Calculated properties

Q: What does r²SCAN give for BaSrTi2O6 (P4mm) (+1.6% biaxial strain in the (001) plane, other dimensions held)?
A: The strain energy is 8.114 meV/atom and the mean in-plane normal stress in the tension-positive convention is 6.265 GPa.

Q: What does GGA-PBEsol give for monoclinic SnGe3Si2N8 (Pm, No. 6) (+1% (001) biaxial strain)?
A: The strain energy is 2.244 meV/atom and the mean in-plane normal stress in the tension-positive convention is 3.087 GPa.

Q: What does DFT-LDA give for orthorhombic Ge2SSe (Pmc2_1, No. 26) (+1.5% (001) biaxial strain)?
A: The strain energy is 3.287 meV/atom and the mean in-plane normal stress in the tension-positive convention is 1.609 GPa.

Task: estimate the DFT-LDA result for greenockite (cadmium sulfide) (-1.6% (0001) biaxial strain).
Answer: strain energy 3.917 meV/atom and mean in-plane normal stress in the tension-positive convention -1.616 GPa

Q: What does PET-OMAD-S (machine-learned potential) give for orthorhombic In2PAs (Pmn2_1, No. 31) (shear strain of +2.25% between the [010] and [001] directions)?
A: The strain energy is 1.036 meV/atom and the shear stress component is 0.537 GPa.

Task: estimate the GGA-PBEsol result for SnAl2GeO6 (R3) (+2.4% biaxial strain in the (0001) plane, other dimensions held).
Answer: strain energy 15.74 meV/atom and mean in-plane normal stress in the tension-positive convention 10.20 GPa

Task: estimate the GGA-PBEsol result for monoclinic Mg2Zn3O5 (Cm, No. 8) (-2.4% (001) biaxial strain).
Answer: strain energy 6.424 meV/atom and mean in-plane normal stress in the tension-positive convention -3.527 GPa

Task: estimate the GGA-PBEsol result for BeGeCTe (I212121) (-1.6% uniaxial strain along [100]).
Answer: strain energy 1.201 meV/atom and uniaxial stress (+ tensile, − compressive) -1.290 GPa

Q: What does GGA-PBE give for Cr2TeO6 (P42/mnm) (+0.75% biaxial strain in the (001) plane) (remark: not the ground state; doubtful)?
A: The strain energy is 1.111 meV/atom.

Q: What does SevenNet-l3i5+D3(BJ) (machine-learned potential) give for tetragonal NaLaTi2O6 (sodium lanthanum titanate) (I-42m, No. 121) (-2.4% (100) biaxial strain)?
A: The strain energy is 15.06 meV/atom and the mean in-plane normal stress in the tension-positive convention is -9.033 GPa.

Task: estimate the PET-OMat-S (machine-learned potential) result for cubic SnOS (P2_13, No. 198) (uniaxial ε_[110] = +3%, ε⊥ = 0).
Answer: strain energy 4.902 meV/atom and uniaxial stress (+ tensile, − compressive) 3.020 GPa

Q: What does GGA-PBEsol give for orthorhombic PbSnTe2 (Pmma, No. 51) (+1% (001) biaxial strain)?
A: The strain energy is 1.091 meV/atom and the mean in-plane normal stress in the tension-positive convention is 0.604 GPa.

Q: What does PET-OMAD-S (machine-learned potential) give for trigonal InGa2P3 (P3m1, No. 156) (+0.5% (0001) biaxial strain)?
A: The strain energy is 0.511 meV/atom and the mean in-plane normal stress in the tension-positive convention is 0.747 GPa.

Task: estimate the rigid-ion Morse (force field) result for CaCoSi2O6 (C2/c) (-2% uniaxial strain along [010]).
Answer: strain energy 1.872 meV/atom and uniaxial stress (+ tensile, − compressive) -2.675 GPa

Task: estimate the GGA-PBEsol result for monoclinic Sn2Ge3Se5 (C2/m, No. 12) (+1% (001) biaxial strain).
Answer: strain energy 1.611 meV/atom and mean in-plane normal stress in the tension-positive convention 1.156 GPa

Task: estimate the GGA-PBE result for tetragonal HfZrGe2O8 (I-4, No. 82) (-2.25% equibiaxial strain in (001), other strain components zero).
Answer: strain energy 20.58 meV/atom and mean in-plane normal stress in the tension-positive convention -14.01 GPa

Task: estimate the CHGNet 0.3.0 (machine-learned potential) result for rhombohedral Ba3Au2 (R-3, No. 148) (-2% (0001) biaxial strain).
Answer: strain energy 2.672 meV/atom and mean in-plane normal stress in the tension-positive convention -0.565 GPa

Q: What does PET-OMat-S (machine-learned potential) give for orthorhombic TiTaGe2Si2 (F222, No. 22) (shear strain of +4.5% between the [010] and [001] directions)?
A: The strain energy is 8.388 meV/atom and the shear stress component is 3.849 GPa.

Q: What does GGA-PBEsol give for hexagonal Al5C3N (P6_3/mmc, No. 194) (-1% uniaxial strain parallel to [0001])?
A: The strain energy is 1.101 meV/atom and the uniaxial stress (+ tensile, − compressive) is -3.145 GPa.

Task: estimate the GGA-PBEsol result for orthorhombic K4PbI6 (Pbam, No. 55) (+1% uniaxial strain parallel to [001]).
Answer: strain energy 0.235 meV/atom and uniaxial stress (+ tensile, − compressive) 0.199 GPa

Task: estimate the GGA-PBEsol result for rhombohedral GeSi4 (R3m, No. 160) (uniaxial ε_[11-20] = -2.25%, ε⊥ = 0).
Answer: strain energy 5.917 meV/atom and uniaxial stress (+ tensile, − compressive) -4.156 GPa

Q: What does PET-OMAD-S (machine-learned potential) give for Heusler LiNi2Sn (+1% (110) biaxial strain)?
A: The strain energy is 1.561 meV/atom and the mean in-plane normal stress in the tension-positive convention is 1.895 GPa.

Q: What does PET-OMAD-S+D3(BJ) (machine-learned potential) give for 2H-silver indium oxide (P6_3/mmc, No. 194) (-2% (0001) biaxial strain)?
A: The strain energy is 7.325 meV/atom and the mean in-plane normal stress in the tension-positive convention is -4.225 GPa.

Task: estimate the PBE+D3(BJ) result for Ca3Ga2O5Cl2 (I4/mmm) (+2% uniaxial strain along [110], other dimensions held).
Answer: strain energy 3.636 meV/atom and uniaxial stress (+ tensile, − compressive) 4.332 GPa